Calculated properties

When a free-standing (100) film of 8 cation layers cut from tetragonal (P42/nmc) HfO2 (indexed on a 3.6 × 3.6 × 5.2 Å cell, with 4 H2O taken up on each face per 37 Å² cell) is calculated with r2SCAN on r2SCAN+rVV10 geometries (remark: not checked against measurements; it may have no barrier to the lower form; some molecules are loosely bound and turn easily; sensitive to the arrangement of H; only metastable), the absolute vacuum-level difference between the two surfaces is 0.59 eV.

When a vacuum-separated ZrO2 (-111) slab containing 5 cation layers and constructed from the monoclinic structure (space group P21/c) (HCl uptake: 3 per 44 Å² per face) is calculated with LDA on r2SCAN+rVV10 geometries (remark: not checked against measurements; sensitive to the arrangement of H), the absolute vacuum-level difference between the two surfaces is 0.00 eV.